Formula; Space group; Theory; Result
Zr3PbSnC2; P2/m; r2SCAN; ΔHf -0.7 eV/atom
Cd3Zn7Cl16; Pm; r²SCAN+rVV10; mean atomic volume 24 A^3/atom
BaSi7P10; P1; r²SCAN+rVV10; net spin moment 0.0 μB/atom
PNF2; Cmc2_1; r²SCAN+rVV10; "self-trapped hole (STH) binding energy 0.67 eV; self-trapped hole level depth 1.74 eV"